Simulation summary

| crystal | symmetry | system | method | E(ε) − E(0) [meV atom⁻¹] | half-trace of the in-plane stress tensor (compression negative) [GPa] |
|---|---|---|---|---|---|
| TiSiO<sub>4</sub> | #5 | +1.5% biaxial strain in the (001) plane, other dimensions held | rigid-ion Morse (force field) | 6.885 | 3.578 |